First-principles data

Formula, Space group, Case, Functional, Remark, Highest optical phonon frequency at Γ [1/cm]
Ga3Al3PAs5, P3m1, -, LDA, without LO-TO splitting, 437
ordered PbS0.5Se0.5, P2/m, "biaxial ε∥ = -1%, (010) plane", PET-MAD-S 1.6 (machine-learned potential), without LO-TO splitting, 202
ordered Na1.5Li1.5As, P3m1, -, PET-MAD-S 1.6 (machine-learned potential), without LO-TO splitting, 338
SbAlPAs, Pmn21, -, PBEsol, without LO-TO splitting, 433